{"compound": "Ni2CuAl3", "space_group": "Pm", "method": "SCAN", "remark": "doubtful: it includes the strain energy of another functional's geometry", "E_f [eV/atom]": -0.31}
{"compound": "Ni3Sb", "space_group": "Pm-3m", "experimental value": "Ni3Sb (δ, Pmmn): formation enthalpy -75.3 kJ/mol, or -0.195 eV/atom", "method": "DFT-r2SCAN", "E_f [eV/atom]": -0.11}
{"compound": "Ir2PtCoSi4", "space_group": "Pm", "method": "MACE-MPA-0 (machine-learned potential)", "E_f [eV/atom]": -0.66}
{"compound": "CsLaNb2O7", "space_group": "P4/mmm", "method": "SevenNet-l3i5 (machine-learned potential)", "E_f [eV/atom]": -2.76}
{"compound": "CuZnO2", "space_group": "P3m1", "method": "DFT-r2SCAN", "E_f [eV/atom]": -1.03}
{"compound": "W2Al", "space_group": "P42/mnm", "method": "MACE-MPA-0 (machine-learned potential)", "E_f [eV/atom]": -0.02}
{"compound": "Sr2GaNbO6", "space_group": "P4/mmm", "method": "SevenNet-l3i5 (machine-learned potential)", "E_f [eV/atom]": -2.61}
{"compound": "HfMoN", "space_group": "Pmn2_1", "method": "DFT-PBE", "remark": "doubtful: it includes the strain energy of another functional's geometry", "E_f [eV/atom]": -0.80}